First-principles data

methylated amorphous SiO2 with 2.8 Si-CH3/nm² and 1.4 OH/nm² (model of SiOCH), reaction [CO2]H* + RuO4 → [CO2]ORuO2(OH)* at a full inhibitor layer of HCOOH (bound by HCOOH + OH* → CHO2* + H2O; 1.4 per nm²), 1.45 nm² surface unit cell by HSE06-D3(BJ)//r²SCAN+rVV10 (remark: not checked against measurements; one patch of a glass that a learned potential made; the slab may have a lower form) => E_TS − E(separated reactants) 0.30 eV, barrier height measured from the adsorbed state 0.91 eV, ΔE_rxn (separated reactants → adsorbed products) -2.81 eV